α-cristobalite SiO2(101) with 4.9 single silanols per nm², intact adsorbed InMe2Cl, coverage 0.61 per nm² by r2SCAN on r2SCAN+rVV10 geometries -> adsorbate-induced vacuum level shift relative to the adsorbate-free surface -0.05 eV
hydroxylated monoclinic HfO2(-111) surface (2.3 terminal OH/nm², 2.3 bridging OH/nm²), intact adsorbed HI, θ = 0.76 nm⁻² by r2SCAN on r2SCAN+rVV10 geometries (remark: at best metastable, as a reacted form is lower) -> adsorbate-induced vacuum level shift relative to the adsorbate-free surface -0.12 eV